| Formula | System | Theory | Remark | Result |
|---|---|---|---|---|
| the reaction cyclo[CH(SiI)CHCHCHCH]* → cyclo[CH(Si)CHCHCHCH]* + I* on Ni/Si-terminated NiSi(010) (axes b < a < c) | - | harmonic transition-state theory on rev-vdW-DF2 | this method missed its lab check on barriers; the saddle has no imaginary mode on a rigid slab | decadic logarithm of the forward rate coefficient in s⁻¹ at 200 °C 10.0; decadic logarithm of the forward rate coefficient in s⁻¹ at 300 °C 10.5; decadic logarithm of the forward rate coefficient in s⁻¹ at 400 °C 10.8; common logarithm of the rate constant of the back reaction in s⁻¹ per site, at 300 °C and unit coverages 9.3 |
| reaction AlH3(N(CH3)3)* → AlH3* + N(CH3)3* on Al/Ir-terminated IrAl(110) precovered with 2.9 PF3 per nm² | 1.02 nm² surface supercell | harmonic transition-state theory on RPBE//rev-vdW-DF2 | a bond is so stretched that an adsorbate may be little more than its pieces; it may split as it lands; only an estimate, as no saddle converged; may be too fast, as any rise to the separated fragments isn't counted | decadic logarithm of the forward rate coefficient in s⁻¹ at 200 °C 3.1; decadic logarithm of the forward rate coefficient in s⁻¹ at 300 °C 4.8; decadic logarithm of the forward rate coefficient in s⁻¹ at 400 °C 6.0 |
| reaction Zr(cyclo[CCHCHCHCH])* → Zr* + cyclo[CCHCHCHCH]* on Al-terminated D023-ZrAl3(110) | - | harmonic transition-state theory on rev-vdW-DF2 | this method missed its lab check on barriers | decadic logarithm of the forward rate coefficient in s⁻¹ at 200 °C -10.9; decadic logarithm of the forward rate coefficient in s⁻¹ at 300 °C -6.7; decadic logarithm of the forward rate coefficient in s⁻¹ at 400 °C -3.7; common logarithm of the rate constant of the back reaction in s⁻¹ per site, at 300 °C and unit coverages 7.2 |
| reaction Rh(cyclo[CH2CHCHCHCHCH])(EtCp)* → Rh(EtCp)* + cyclo[CH2CHCHCHCHCH]* on Rh(100) | - | harmonic transition-state theory on rev-vdW-DF2 | this method missed its lab check on barriers; an adsorbate's ring lies on the surface, and has nearly left its metal; the barrier may be far too high, as the path may not begin at the reactant's lowest pose | decadic logarithm of the forward rate coefficient in s⁻¹ at 200 °C 3.6; decadic logarithm of the forward rate coefficient in s⁻¹ at 300 °C 5.2; decadic logarithm of the forward rate coefficient in s⁻¹ at 400 °C 6.4 |
| *Hf(NH)Br3 → *Hf(NH)Br2 + *Br on the Hf/N-terminated HfN(100) facet | - | harmonic transition-state theory on r2SCAN+rVV10//rev-vdW-DF2 | the same calculation in rev-vdW-DF2 missed its lab check on barriers | decadic logarithm of the forward rate coefficient in s⁻¹ at 200 °C 4.8; decadic logarithm of the forward rate coefficient in s⁻¹ at 300 °C 6.2; decadic logarithm of the forward rate coefficient in s⁻¹ at 400 °C 7.2; common logarithm of the rate constant of the back reaction in s⁻¹ per site, at 300 °C and unit coverages 10.8 |
| elementary step MoF* → Mo* + F* on the Si-terminated Mo3Si(110) surface bearing 14.8 pre-adsorbed Si per nm² | 1.35 nm² surface supercell | harmonic transition-state theory on rev-vdW-DF2 | this method missed its lab check on clean surfaces' barriers; the surface itself rearranges; the layer has a lower arrangement that the search missed; the barrier may be too high, as the path starts above the reactants' lowest state; the saddle has no imaginary mode on a rigid slab; a lower path, on which other bonds change too, may exist | decadic logarithm of the forward rate coefficient in s⁻¹ at 200 °C 3.0; decadic logarithm of the forward rate coefficient in s⁻¹ at 300 °C 4.6; decadic logarithm of the forward rate coefficient in s⁻¹ at 400 °C 5.7 |
| reaction AlH(iPr-amd)* → AlH* + iPr-amd* on Al-terminated Ni2Al3(10-11) | iPr-amd: N,N'-diisopropylacetamidinate | harmonic transition-state theory on r2SCAN+rVV10//rev-vdW-DF2 | the same calculation in rev-vdW-DF2 missed its lab check on barriers | decadic logarithm of the forward rate coefficient in s⁻¹ at 200 °C -2.1; decadic logarithm of the forward rate coefficient in s⁻¹ at 300 °C 0.6; decadic logarithm of the forward rate coefficient in s⁻¹ at 400 °C 2.5; common logarithm of the rate constant of the back reaction in s⁻¹ per site, at 300 °C and unit coverages -1.9 |
| reaction N2H4* → 2 NH2* on Mo(321) precovered with 1.2 PhEt per nm² | 1.67 nm² cell, PhEt: ethylbenzene | harmonic transition-state theory on r2SCAN+rVV10//rev-vdW-DF2 | the same calculation in rev-vdW-DF2 missed its lab check on clean surfaces' barriers | decadic logarithm of the forward rate coefficient in s⁻¹ at 200 °C 12.1; decadic logarithm of the forward rate coefficient in s⁻¹ at 300 °C 12.3; decadic logarithm of the forward rate coefficient in s⁻¹ at 400 °C 12.5; common logarithm of the rate constant of the back reaction in s⁻¹ per site, at 300 °C and unit coverages -22.4 |
| the reaction Cu(P(CH3)3)(acac)* → Cu(acac)* + P(CH3)3* on Al-terminated θ-CuAl2(001) precovered with 1.6 acac per nm² | 1.83 nm² cell, acac: acetylacetonate | harmonic transition-state theory on optB88-vdW//rev-vdW-DF2 | the same calculation in rev-vdW-DF2 missed its lab check on clean surfaces' barriers; the surface itself rearranges; an adsorbed state may be short-lived; it may split as it lands; the saddle has no imaginary mode on a rigid slab; may be too fast, as any rise to the separated fragments isn't counted | decadic logarithm of the forward rate coefficient in s⁻¹ at 200 °C 5.4; decadic logarithm of the forward rate coefficient in s⁻¹ at 300 °C 6.6; decadic logarithm of the forward rate coefficient in s⁻¹ at 400 °C 7.5 |
| reaction Sc(acac)3* → Sc(acac)2* + acac* on Al/Sc-terminated Al3Sc(111) precovered with 4.9 CH3 per nm² | 2.03 nm² cell, acac: acetylacetonate | harmonic transition-state theory on RPBE//rev-vdW-DF2 | DFT didn't follow the whole path; may be too fast, as any rise to the separated fragments isn't counted; the reactant is unbound in this method, so this means little | decadic logarithm of the forward rate coefficient in s⁻¹ at 200 °C 3.8; decadic logarithm of the forward rate coefficient in s⁻¹ at 300 °C 5.5; decadic logarithm of the forward rate coefficient in s⁻¹ at 400 °C 6.6 |
| reaction MoBr* → Mo* + Br* on Mo/Si-terminated tetragonal MoSi2(110) | - | harmonic transition-state theory on RPBE//rev-vdW-DF2 | the saddle has no imaginary mode on a rigid slab | decadic logarithm of the forward rate coefficient in s⁻¹ at 200 °C 2.0; decadic logarithm of the forward rate coefficient in s⁻¹ at 300 °C 3.9; decadic logarithm of the forward rate coefficient in s⁻¹ at 400 °C 5.2; common logarithm of the rate constant of the back reaction in s⁻¹ per site, at 300 °C and unit coverages 11.1 |
| the reaction Si2H6* → SiH3SiH2* + H* on Si-terminated NiSi2(111) precovered with 5.2 CH2CHCH2 per nm² | 1.15 nm² cell | harmonic transition-state theory on r2SCAN+rVV10//rev-vdW-DF2 | the same calculation in rev-vdW-DF2 missed its lab check on clean surfaces' barriers; the surface itself rearranges; the layer rearranges into a lower form than its reference; the layer has a lower arrangement that the search missed; counts from the reactant's rearranged layer; the search may have missed a lower arrangement of the layer | decadic logarithm of the forward rate coefficient in s⁻¹ at 200 °C -2.9; decadic logarithm of the forward rate coefficient in s⁻¹ at 300 °C -0.2; decadic logarithm of the forward rate coefficient in s⁻¹ at 400 °C 1.8 |
| reaction Ta(N(CH3)2)5(NH3)* → Ta(HN(CH3)2)(N(CH3)2)4(NH2)* on N-terminated ε-TaN(10-11) | - | harmonic transition-state theory on RPBE//rev-vdW-DF2 | further bonds break past the saddle | decadic logarithm of the forward rate coefficient in s⁻¹ at 200 °C -7.7; decadic logarithm of the forward rate coefficient in s⁻¹ at 300 °C -4.7; decadic logarithm of the forward rate coefficient in s⁻¹ at 400 °C -2.5; log10 of the reverse rate constant in s⁻¹ at 300 °C -16.0 |
| adsorbed Si3H8 splitting into adsorbed SiH3SiH2 and adsorbed SiH3 on the Si-terminated (111) facet of CoSi2, precovered with 1.8 PF3 nm⁻² | 1.12 nm² surface supercell | harmonic transition-state theory on RPBE//rev-vdW-DF2 | the reactant is unbound in this method, so this means little | decadic logarithm of the forward rate coefficient in s⁻¹ at 200 °C -0.8; decadic logarithm of the forward rate coefficient in s⁻¹ at 300 °C 1.3; decadic logarithm of the forward rate coefficient in s⁻¹ at 400 °C 2.7 |
| reaction Ir(CH2CHCHCH2)(Cp)* + H* → Ir(CH2CHCHCH2)* + CpH* on Ir(211) precovered with 5.5 H per nm² | 1.82 nm² surface supercell | harmonic transition-state theory on rev-vdW-DF2 | this method missed its lab check on clean surfaces' barriers; the barrier may be far too high, as the path may not begin at the reactant's lowest pose; the barrier may be too low, as DFT didn't follow the whole path; a lower path may have been missed; DFT didn't follow the whole path; the saddle is mainly another motion than the bond's breaking; may be too fast, as any rise to the separated fragments isn't counted | log10 k_fwd (s⁻¹ per site, unit coverages) at 200 °C -12.2; log10 k_fwd (s⁻¹ per site, unit coverages) at 300 °C -7.9; log10 k_fwd (s⁻¹ per site, unit coverages) at 400 °C -4.9 |
| reaction CoO(iPr-amd)* → Co(iPr-amd)* + O* on Co(0001) | iPr-amd: N,N'-diisopropylacetamidinate | harmonic transition-state theory on optB88-vdW//rev-vdW-DF2 | the same calculation in rev-vdW-DF2 missed its lab check on barriers; the barrier may be far too high, as the path may not begin at the reactant's lowest pose | decadic logarithm of the forward rate coefficient in s⁻¹ at 200 °C 6.8; decadic logarithm of the forward rate coefficient in s⁻¹ at 300 °C 8.0; decadic logarithm of the forward rate coefficient in s⁻¹ at 400 °C 8.9; common logarithm of the rate constant of the back reaction in s⁻¹ per site, at 300 °C and unit coverages 10.0 |
| reaction Ru(CH3)Cp(CO)2* → RuCp(CO)2* + CH3* on Ru(0001) precovered with 7.5 CO per nm² | 1.59 nm² surface supercell | harmonic transition-state theory on r2SCAN+rVV10//rev-vdW-DF2 | the same calculation in rev-vdW-DF2 missed its lab check on clean surfaces' barriers; may be too fast, as any rise to the separated fragments isn't counted | decadic logarithm of the forward rate coefficient in s⁻¹ at 200 °C 8.9; decadic logarithm of the forward rate coefficient in s⁻¹ at 300 °C 9.6; decadic logarithm of the forward rate coefficient in s⁻¹ at 400 °C 10.1; common logarithm of the reaction probability per surface collision from the gas phase at 300 °C, layer blocking not included 0.0 |
| surface reaction Al(Me-amd)Cl2* ⟶ AlCl2* + Me-amd* on an Al-terminated NiAl(100) slab | Me-amd: N,N'-dimethylacetamidinate | harmonic transition-state theory on RPBE//rev-vdW-DF2 | - | decadic logarithm of the forward rate coefficient in s⁻¹ at 200 °C 9.0; decadic logarithm of the forward rate coefficient in s⁻¹ at 300 °C 9.9; decadic logarithm of the forward rate coefficient in s⁻¹ at 400 °C 10.5; reactive sticking coefficient at 300 °C (log10) 0.0 |
| the reaction CH3CH(CH3)OH* → CH3CH(CH2)OH* + H* on Pt(111) | - | harmonic transition-state theory on RPBE//rev-vdW-DF2 | the reactant is unbound in this method, so this means little | decadic logarithm of the forward rate coefficient in s⁻¹ at 200 °C 2.1; decadic logarithm of the forward rate coefficient in s⁻¹ at 300 °C 3.8; decadic logarithm of the forward rate coefficient in s⁻¹ at 400 °C 5.1 |
| dissociation of adsorbed SiH3CH3 into SiH2CH3* and H* on Si-terminated NbSi2(10-12) bearing 7.8 CH3 per nm² | 1.53 nm² surface supercell | harmonic transition-state theory on optB88-vdW//rev-vdW-DF2 | the same calculation in rev-vdW-DF2 missed its lab check on clean surfaces' barriers; the surface itself rearranges; the barrier may be far too high, as the path may not begin at the reactant's lowest pose; the layer rearranges into a higher form than its reference, and a lower one may exist; may include a further rebuilding of the surface | decadic logarithm of the forward rate coefficient in s⁻¹ at 200 °C 4.2; decadic logarithm of the forward rate coefficient in s⁻¹ at 300 °C 5.2; decadic logarithm of the forward rate coefficient in s⁻¹ at 400 °C 5.9 |
| reaction Zr(CH3O)(MeCp)2(CH3)* → Zr(MeCp)2(CH3)* + CH3O* on Si-terminated ZrSi2(021) (axes c < a < b) | - | harmonic transition-state theory on r2SCAN+rVV10//rev-vdW-DF2 | the same calculation in rev-vdW-DF2 missed its lab check on barriers; an earlier saddle may be higher; only an estimate, as no saddle converged | decadic logarithm of the forward rate coefficient in s⁻¹ at 200 °C 3.9; decadic logarithm of the forward rate coefficient in s⁻¹ at 300 °C 5.2; decadic logarithm of the forward rate coefficient in s⁻¹ at 400 °C 6.2; common logarithm of the rate constant of the back reaction in s⁻¹ per site, at 300 °C and unit coverages 0.4; reactive sticking coefficient at 300 °C (log10) -0.7 |
| reaction Si2H6* + Cl* → SiH3SiH2* + HCl* on Ni-terminated δ-Ni2Si(100) (axes b < a < c) precovered with 5.7 Cl per nm² | 1.05 nm² surface supercell | harmonic transition-state theory on RPBE//rev-vdW-DF2 | the layer rearranges into a higher form than its reference, and a lower one may exist; it may split as it lands | log10 k_fwd (s⁻¹ per site, unit coverages) at 200 °C -2.2; log10 k_fwd (s⁻¹ per site, unit coverages) at 300 °C 0.6; log10 k_fwd (s⁻¹ per site, unit coverages) at 400 °C 2.5 |
| reaction Ti(N(CH3)2)2Cl2* → Ti(CH3NCH2)(N(CH3)2)Cl2* + H* on Al-terminated Al3Ti(110) precovered with 5.0 C2H5 per nm² | 1.4 nm² surface supercell | harmonic transition-state theory on rev-vdW-DF2 | this method missed its lab check on clean surfaces' barriers; the barrier may be too high, as the path starts above the reactants' lowest state; the program warned about an electronic state; the layer rearranges into a higher form than its reference, and a lower one may exist; may be too fast, as any rise to the separated fragments isn't counted | decadic logarithm of the forward rate coefficient in s⁻¹ at 200 °C -8.1; decadic logarithm of the forward rate coefficient in s⁻¹ at 300 °C -4.2; decadic logarithm of the forward rate coefficient in s⁻¹ at 400 °C -1.5; common logarithm of the reaction probability per surface collision from the gas phase at 300 °C, layer blocking not included -18.1 |
| *CH3C(CH3)O + *O → *CH3C(CH2)O + *OH on W(110) | - | harmonic transition-state theory on r2SCAN+rVV10//rev-vdW-DF2 | the same calculation in rev-vdW-DF2 missed its lab check on barriers | log10 k_fwd (s⁻¹ per site, unit coverages) at 200 °C -0.9; log10 k_fwd (s⁻¹ per site, unit coverages) at 300 °C 1.4; log10 k_fwd (s⁻¹ per site, unit coverages) at 400 °C 3.0; common logarithm of the rate constant of the back reaction in s⁻¹ per site, at 300 °C and unit coverages 6.2 |
| Hf(CH2)(CH3)* → Hf(CH3)* + CH2* on the Si-terminated HfSi(210) surface (b < c < a) | - | harmonic transition-state theory on r2SCAN+rVV10//rev-vdW-DF2 | the same calculation in rev-vdW-DF2 missed its lab check on barriers | decadic logarithm of the forward rate coefficient in s⁻¹ at 200 °C -2.1; decadic logarithm of the forward rate coefficient in s⁻¹ at 300 °C 0.5; decadic logarithm of the forward rate coefficient in s⁻¹ at 400 °C 2.3; common logarithm of the rate constant of the back reaction in s⁻¹ per site, at 300 °C and unit coverages 5.4 |